Simulation summary

Formula  Space group  Functional  Remark  Result
Nd2CoPtO6  P21/c  r2SCAN+U  -  largest spin moment within a sphere without 4f moments 2.55 μB; best other order less best altermagnet -2.6 meV per magnetic atom
Tb2SnS5  Pbam  r2SCAN shifted to the HSE06 gap  -  refractive index at long wavelengths 2.89; electronic permittivity 8.36; refractive index at 589 nm 3.24; birefringence at long wavelengths 0.103; birefringence at 589 nm 0.213; onset of direct absorption at 1 per μm 1.48 eV
Fe3Ga2Si3  P-1  r2SCAN  -  volume 12.2 Å³/atom
NaHg2AcF8  P2/m  r2SCAN  -  r2SCAN gap without the coupling 2.85 eV
CaScNi2Ge2  P-3m1  r2SCAN  metallic, and in good metals electrons carry most of the heat  bulk over shear modulus 1.68; longitudinal sound speed 5.36 km/s; transverse sound speed 3.09 km/s; mean sound speed 3.43 km/s; Debye temperature 394 K; minimum lattice thermal conductivity 0.96 W/(m K)
La3YAs4  Cmmm  r2SCAN+rVV10  -  absorption of a small sphere in water (400 to 700 nm) 10 μm²/μm³; absorption of a small sphere in water (700 to 1350 nm) 4.4 μm²/μm³
Y2Ni2O7  Fd-3m  r2SCAN+U  -  shear modulus 117 GPa; Young's modulus 295 GPa; Poisson ratio 0.26; density 5.73 g/cm³; hydrostatic bulk modulus 207 GPa; universal anisotropy index 0.06
Sr2ZnO2IBr  I4mm  r2SCAN+rVV10  -  formation energy -2.31 eV/atom